Calculated properties

monoclinic ordered ScAl0.5Ga1.5Sb3 (#8) (P = 1.5 GPa) was studied in HSE06, where its calculated energy gap equals 0.00 eV.